First-principles data

GaAlBaSe4 in No. 40, uniaxially strained by +3% along [001] by PBEsol => calculated minimum vertical band gap 2.401 eV
Pb4GeSe2Te3 in No. 160, constrained to the Pb4SnSe2Te3 lattice by HSE06 => calculated minimum vertical band gap 0.953 eV